ferroelectric LiNbO3 (R3c), +1.5% biaxial strain in the (11-20) plane by GLLB-SC (remark: doubtful) → electron effective mass m* 1.54 m_e